Calculations on a slab model of the tetragonal Hf0.5Zr0.5O2 (112) surface (P42/nmc, free-standing, 8 cation layers) (Miller indices referred to a 3.6 × 3.6 × 5.2 Å cell, alternating Hf and Zr planes, 5 H2O adsorbed per 37 Å² cell on each surface) with r2SCAN+rVV10 (remark: not checked against measurements; it may have no barrier to the lower form; some molecules are loosely bound and turn easily; sensitive to the arrangement of H; only metastable) yield an average bond length of 3-fold cation-coordinated OH at the termination with the lower vacuum level of 2.32 Å, a mean QTAIM charge of OH bonded to 3 cations at the surface with the lower vacuum energy level of -0.70 e, a mean Bader charge of H2O bound to no cations (at the face with the lower vacuum level) of 0.00 e, an average cation–H2O bond length for H2O coordinated to 1 cation on the lower-vacuum-level face of 2.43 Å and a mean net charge per H2O from Bader analysis (bound to 1 cation, lower-vacuum-level face) of -0.02 e.